DFT results

| Compound | Case | Method | Remark | Transition level above valence band of amorphous Si3N4 (0/-1) [eV] |
|---|---|---|---|---|
| Ga on Si's site near the interface of SiO2 on Si3N4 | 1.1 Å into the amorphous SiO2 from interface 2, at a site bonded to 1 N + 3 O | HISS | one site in one model; the same calculation in HSE06 missed its lab check | 0.52 |